DFT results

Calculations on the ligand transfer F* + AlCl(CH3)2 → CH3* + AlFCl(CH3), which hands CH3 to a top Hf atom (originally bonded to 5 F and 3 O; already with 2 CH3 in place of as many F) on fluorinated m-HfO2(-111) with 18.3 F/nm² (1.31 nm^2 surface supercell) with r2SCAN+rVV10 (remark: a surface atom is also pulled from its site; the starting surface has a lower form; the surface is metastable, as it has a lower form) yield a bond length of the newly formed C–Hf bond in the product state of 2.17 angstrom.